{"compound": "CaPbTi2O6", "space_group": "Pmm2, No. 25", "method": "PBE0", "calculated direct gap Eg,dir [eV]": 5.115}
{"compound": "CdZrO3 (cadmium zirconate)", "space_group": "R3c, No. 161", "system": "+3% uniaxial strain along [1-100]", "method": "HSE06@PBE", "calculated direct gap Eg,dir [eV]": 4.038}